Computed values

PBE+D3 run on HInO2 (1 0 0) surface (Pmn2_1), 6.7 Å film finished: ionization energy = 6.7 eV
GGA-PBE run on In3Ga2AlP6 (C2), (100) surface, 18.0 Å film finished: ionization energy = 5.3 eV
DFT-LDA run on chalcopyrite AgGaS2 (I-42d), (110) surface, 7.9 Å film finished: ionization energy = 6.1 eV
GGA-PBEsol run on ordered MgS0.5Se0.5 (11-20) surface (P3m1), 8.3 Å film finished: ionization energy = 6.2 eV
GGA-PBE run on Pt3SSe5 (P31m), 2D sheet, 3 layers (remark: doubtful) finished: ionization energy = 5.0 eV
r2SCAN+D3(BJ) run on monoclinic As2Se3 (P2_1/c), 2D sheet, 2 layers finished: ionization energy = 5.6 eV
PW91 run on Al2As3B (11-20) surface (P3m1), 3.8 Å film finished: ionization energy = 5.4 eV
GGA-PBEsol run on InAlO3 (C2/m), (100) surface, 12.6 Å film finished: ionization energy = 6.7 eV
LAK run on MgCd4S4Te (I-4m2), (100) surface, 8.6 Å film finished: ionization energy = 5.5 eV
GGA-PBEsol run on BaS3Se (1 0 0) surface (P2_1/m), 21.7 Å film finished: ionization energy = 4.8 eV
SCAN run on B1 BaSe (1 1 0) surface, 6.9 Å film finished: ionization energy = 3.7 eV; vs lab value: BaSe (cubic, Fm-3m): ionisation energy 4.7 eV (298 K, photoelectric threshold)
PBE+D3(BJ) run on Bi2InSbTe6 (Cm), sheet, 2 layers (remark: doubtful) finished: ionization energy = 4.8 eV
HSE06@PBE run on corundum-type Ga2O3 (0001) surface, 13.4 Å film finished: ionization energy = 8.2 eV
PBE+D3(BJ) run on tetragonal BiClO (P4/nmm), 2D sheet, 3 layers finished: ionization energy = 7.5 eV
PBE+D3(BJ) run on AgKTe (1 0 0) surface (P4/nmm), 7.1 Å film finished: ionization energy = 3.4 eV
GGA-PBEsol run on NbO5Ta (0 1 0) surface (P2_1/m), 5.7 Å film finished: ionization energy = 6.2 eV
GGA-PBEsol run on ordered In0.5Ga0.5P0.5As0.5 (11-20) surface (R3m), 6.2 Å film finished: ionization energy = 5.1 eV
HSE06@PBE run on SnSSe (P3m1), sheet, 1 layer (remark: doubtful) finished: ionization energy = 6.4 eV
HSEsol run on SbScSeTe2, neutral Te antisite on the Sb site (TeSb) in a sheet, 35-atom cell (remark: doubtful) finished: ionization energy = 5.3 eV
optB86b-vdW run on HSi4, 2D sheet, with Cl for the outermost H finished: ionization energy = 5.9 eV
HSE06 hybrid DFT run on MgSn2GeO4, sheet (remark: doubtful) finished: ionization energy = 5.9 eV
GGA-PBE run on ordered Sc0.75Al0.25N (11-20) surface (R-3m), 4.7 Å film finished: ionization energy = 3.4 eV
r2SCAN+D3(BJ) run on HfS6TiZr (R3), 2D sheet, 2 layers finished: ionization energy = 6.5 eV
HSE06@PBE run on defect stannite In2Se4Zn (1 0 1) surface, 5.1 Å film finished: ionization energy = 6.8 eV
DFT-LDA run on AuBr (P42/ncm), sheet, 1 layer finished: ionization energy = 5.6 eV
GGA-PBEsol run on Bi2CaMg2 (0001) surface (P-3m1), 15.2 Å film finished: ionization energy = 3.8 eV
r2SCAN meta-GGA run on 3R-MoSSe (R3m), sheet, 2 layers (remark: doubtful) finished: ionization energy = 6.0 eV
GGA-PBEsol run on Nb2O5 (Pmmn), (010) surface, 19.3 Å film finished: ionization energy = 5.8 eV; vs lab value: Nb2O5 (phase not stated): ionisation energy 7.79 eV
DFT-LDA run on Ga6Te3SeS2, sheet (remark: doubtful) finished: ionization energy = 5.7 eV
GGA-PBEsol run on SZn, (10-10) slab, about 13 Å thick, with O for the outermost S finished: ionization energy = 5.7 eV
GGA-PBE run on rock salt PbTe (0 0 1) surface, 16.4 Å film finished: ionization energy = 4.6 eV; vs lab value: PbTe (Fm-3m): ionisation energy 5 eV (sum of gap and electron affinity)
PBE+D3(BJ) run on AsLi3 (11-20) surface (P6/mmm), 11.3 Å film finished: ionization energy = 3.8 eV